DFT results

At the r2SCAN+U level, CaO$_{4}$Ti$_{2}$ [Pmmn] shows a ΔE$_{f}$ of -3.23 eV atom⁻¹.
At the HSE06+D3 level, BN [P63/mmc] shows a ΔE$_{f}$ of -1.34 eV atom⁻¹. In experiments on it, the formation enthalpy is -254 kJ/mol, or -1.32 eV/atom (hexagonal (graphite-like)).
At the r2SCAN+rVV10 level, S$_{4}$TiW [P2] shows a ΔE$_{f}$ of -1.17 eV atom⁻¹.
At the r²SCAN level, IrO$_{4}$Os [I4$_{1}$md] shows a ΔE$_{f}$ of -1.02 eV atom⁻¹.
At the r²SCAN level, As7TeO20 [C2] shows a ΔE$_{f}$ of -1.14 eV atom⁻¹.
At the r2SCAN+rVV10 level, Bi$_{2}$CdGa$_{2}$Se [P6$_{3}$mc] shows a ΔE$_{f}$ of -0.22 eV atom⁻¹.
At the r2SCAN+U+rVV10 level, F$_{7}$GaGe [C2] (without spin polarization) shows a ΔE$_{f}$ of -2.70 eV atom⁻¹.
At the r²SCAN level, Mn$_{2}$Ni$_{3}$Si$_{3}$ [P6$_{3}$/mmc] shows a ΔE$_{f}$ of -0.43 eV atom⁻¹.
At the r²SCAN level, AlPdRh$_{2}$Si$_{2}$ [P2$_{1}$2$_{1}$2$_{1}$] shows a ΔE$_{f}$ of -0.82 eV atom⁻¹.
At the r2SCAN+rVV10 level, Ga$_{2}$O$_{5}$Se [Pbcm] shows a ΔE$_{f}$ of -1.54 eV atom⁻¹.
According to r²SCAN, O$_{7}$SrW$_{2}$ [P$\bar{1}$] (without spin polarization) has a ΔE$_{f}$ of -2.63 eV atom⁻¹.
According to r2SCAN+U+rVV10, BiCoMn2O6 [Pmc21] has a ΔE$_{f}$ of -1.67 eV atom⁻¹.
At the r²SCAN level, Al$_{2}$Ba$_{2}$Te$_{5}$ [Pc] shows a ΔE$_{f}$ of -1.27 eV atom⁻¹.
According to r2SCAN+U, Cu$_{5}$MnO$_{4}$ [C2/m] has a ΔE$_{f}$ of -0.89 eV atom⁻¹.
According to r²SCAN, PdGeO3 [R-3] (no spin) has a ΔE$_{f}$ of -1.19 eV atom⁻¹.
According to r²SCAN, Al$_{2}$B$_{3}$Mn$_{3}$Sc$_{2}$ [C2/m] has a ΔE$_{f}$ of -0.37 eV atom⁻¹.
At the r²SCAN level, InLu3C [P63/mmc] shows a ΔE$_{f}$ of -0.61 eV atom⁻¹.
At the r2SCAN+rVV10 level, AlBiMnSc$_{2}$ [P2$_{1}$] shows a ΔE$_{f}$ of -0.51 eV atom⁻¹.
According to r²SCAN, Hf6V2Ge [P-6m2] has a ΔE$_{f}$ of -0.17 eV atom⁻¹.
According to r²SCAN, AlGe$_{3}$N$_{5}$ [C2/m] has a ΔE$_{f}$ of -0.45 eV atom⁻¹.
According to r2SCAN+rVV10, GeWO5 [P21] has a ΔE$_{f}$ of -2.09 eV atom⁻¹.
At the r2SCAN+U level, TaMo2O6 [P42nm] shows a ΔE$_{f}$ of -2.48 eV atom⁻¹.
At the r²SCAN level, ordered Hf$_{0.25}$Ti$_{0.75}$ [R$\bar{3}$m] shows a ΔE$_{f}$ of 0.08 eV atom⁻¹.
According to r2SCAN+U, Hf2TiO5 [Pca21] has a ΔE$_{f}$ of -3.52 eV atom⁻¹.
According to r²SCAN, Si$_{3}$V$_{5}$ [P6$_{3}$/mcm] (without spin polarization) has a ΔE$_{f}$ of -0.56 eV atom⁻¹. Experimentally, Si3V5 (tetragonal, I4/mcm) has a formation enthalpy of -462.6 kJ/mol, or -0.5993 eV/atom.
At the r²SCAN level, GaNbO$_{3}$ [P2$_{1}$] (without spin polarization) shows a ΔE$_{f}$ of -2.36 eV atom⁻¹.
According to HSE, BiO$_{6}$RuSr [P312] has a ΔE$_{f}$ of -1.39 eV atom⁻¹.
At the r2SCAN+U+rVV10 level, CoO$_{7}$SeW [P2$_{1}$] shows a ΔE$_{f}$ of -1.36 eV atom⁻¹.
At the r²SCAN level, BaHfAl [Pmmm] shows a ΔE$_{f}$ of -0.24 eV atom⁻¹.
According to r2SCAN+U, Mo$_{2}$O$_{5}$ [Cccm] has a ΔE$_{f}$ of -1.89 eV atom⁻¹.
According to r2SCAN+rVV10, H$_{5}$In$_{2}$O$_{10}$Tl$_{3}$ [Pmn2$_{1}$] has a ΔE$_{f}$ of -1.21 eV atom⁻¹.
According to r²SCAN, AsCa$_{4}$Ga$_{5}$ [Immm] has a ΔE$_{f}$ of -0.57 eV atom⁻¹.